## BaO₆SrTiZr [F-43m, cubic]
MACE-MPA-0+D3(BJ) (machine-learned potential) results
bulk modulus B0: 164 GPa

## AlInPSb [P3m1, trigonal]
PBE results
bulk modulus B0: 51 GPa

## Ge3Sn2Si3 [Cm]
PBE results
bulk modulus B0: 58 GPa

## ordered Ta₀.₅Nb₀.₅C [C2, monoclinic]
PET-OMat-S (machine-learned potential) results
bulk modulus B0: 253 GPa

## BiSbSe3 [R3m]
PBE+D3(BJ) results
bulk modulus B0: 40 GPa

## AlIn2GaN4 [P-42m]
PET-OMat-S (machine-learned potential) results
bulk modulus B0: 145 GPa

## ordered CdTe₀.₇₅S₀.₂₅ [Pm-3m, cubic]
PET-OMat-S (machine-learned potential) results
bulk modulus B0: 49 GPa

## CdNbO₇VZn [P1, triclinic]
PET-OMat-S (machine-learned potential) results
bulk modulus B0: 75 GPa